When the etch step (*Si)2(*SiF)SiF + ClF(g) → (*Si)(*SiF)SiF2 + *SiCl (ClF breaking the Si-Si back bond) on F-Si(100) surface (2×1, 1 F on each dimer atom) (in-plane cell area of 1.18 nm²) is calculated with r2SCAN+rVV10 (remark: its k-points omit Γ, so the gap may be too wide), the vacuum-aligned HOMO level of the starting slab is -6.77 eV and the slab LUMO energy vs. vacuum before the reaction step is -5.34 eV. We ran r2SCAN+rVV10 on the etch step (*Ge)2(*GeH)GeH + MeOH(g) → (*Ge)2(*GeH)Ge(OCH3) + H2(g) (MeOH replacing H) on H-Ge(100) surface (2×1, 1 H on each dimer atom) (in-plane cell area of 1.28 nm²) (remark: its k-points omit Γ, so the gap may be too wide) and found that its vacuum-aligned HOMO level of the starting slab is -4.92 eV, its slab LUMO energy vs. vacuum before the reaction step is -3.54 eV and its highest occupied eigenvalue of the reacted slab, referenced to the vacuum level, with no gas-phase products present is -5.00 eV.